Simulation summary

When a surface O atom (bonded to H and Si, and to Al of the adsorbate; donating an H bond to O; 0.1 Å below the adsorbate-free surface's top heavy atom) beside the adsorbed product of the step O-H* + AlCl3 → O-AlCl2* + HCl on α-cristobalite SiO2(101) with 4.9 single silanols per nm² (coverage 0.61 per nm²) is calculated with r2SCAN+rVV10 (remark: the product may have lower forms), the bonded O–H distance is 0.98 Å, the bonded O–Si distance is 1.70 Å, the bond length between surface O and adsorbate Al is 1.91 Å and the H···acceptor distance of the hydrogen bond donated to O is 2.09 Å.
When the reaction of the F⁻ anion with the silicon nitride model compound Si(NH2)(OH)2-NHSiH3 to break the Si–N bond under aqueous conditions (3 further explicit waters, etchant at 1 mol/L, an alternative to the lowest path found, associative path) is calculated with ωB97M-V/SMD//B3LYP-D4 (remark: this method missed its lab check; ωB97M-V's Si-N barriers are far below those from measured etch rates), the Gibbs free energy of activation ΔG‡ at 25 °C for the greatest climb from the reactants or any previously reached minimum is 75.4 kJ/mol.